First-principles data

wurtzite GaN (P63mc), Cd on Ga's site next to interstitial H, charge 0, atom: Cd with 4 N at 2.16 to 2.36 Å, part of the defect by PBEsol ΔSCF on r2SCAN geometries (remark: such values missed their lab check, which had only other elements) => Cd 3d core-level shift with respect to Cd_Ga in the -1 charge state 0.95 eV